First-principles data

Task: estimate the HSE06 result for LiCa5V3O9 [C2/m].
Answer: density 3.93 g/cm³ and energy above competing phases 62 meV/atom

Task: estimate the r2SCAN result for NaHfO(AsO4) [C2/c].
Answer: density 5.53 g/cm³, energy above competing phases -2 meV/atom and cohesive energy 5.54 eV/atom